First-principles data

gaseous FeI2(CO)3⁻, doublet, anion of: tricarbonyldiiodoiron / ωB97X-D3(BJ) / lowest net spin Nα − Nβ on one CO ligand (Hirshfeld partitioning) -0.04 / maximum Hirshfeld spin population on a single CO ligand -0.01
gaseous MnMe(CO)4⁺, quartet, cation of: tetracarbonyl(methyl)manganese / ωB97X-D3(BJ) (remark: a ground state's spin is unsure) / lowest net spin Nα − Nβ on one CO ligand (Hirshfeld partitioning) 0.00 / maximum Hirshfeld spin population on a single CO ligand 0.06
gaseous MnI(CO)5⁺, doublet, cation of: pentacarbonyliodomanganese / ωB97X-D3(BJ) / lowest net spin Nα − Nβ on one CO ligand (Hirshfeld partitioning) -0.01 / maximum Hirshfeld spin population on a single CO ligand 0.01
gaseous MoCl(CO)4, name: tetracarbonylchloromolybdenum / ωB97X-D3(BJ) / lowest net spin Nα − Nβ on one CO ligand (Hirshfeld partitioning) 0.01 / maximum Hirshfeld spin population on a single CO ligand 0.13
gaseous MoBr2(CO)4⁻, doublet, anion of: dibromotetracarbonylmolybdenum / ωB97X-D3(BJ) / lowest net spin Nα − Nβ on one CO ligand (Hirshfeld partitioning) 0.00 / maximum Hirshfeld spin population on a single CO ligand 0.13
gaseous RuI(CO)3, name: tricarbonyliodoruthenium / ωB97X-D3(BJ) / lowest net spin Nα − Nβ on one CO ligand (Hirshfeld partitioning) 0.00 / maximum Hirshfeld spin population on a single CO ligand 0.01
gaseous MoBr(CO)4, name: bromotetracarbonylmolybdenum / ωB97X-D3(BJ) / lowest net spin Nα − Nβ on one CO ligand (Hirshfeld partitioning) 0.01 / maximum Hirshfeld spin population on a single CO ligand 0.12
gaseous CoBr(CO)3⁻, doublet, anion of: bromotricarbonylcobalt / ωB97X-D3(BJ) / lowest net spin Nα − Nβ on one CO ligand (Hirshfeld partitioning) -0.05 / maximum Hirshfeld spin population on a single CO ligand -0.02